Calculated properties

r2SCAN on HSE06 geometries gives a Mo dopant on a Sn site (Mo_Sn) in rutile SnO2 (P42/mnm) (charge state 0, spin S = 1, roughly C2h local symmetry) a net spin on all the Mo atoms of 1.59 electrons, a net spin on all the O atoms of 0.33 electrons and a net spin on all the Sn atoms of 0.08 electrons.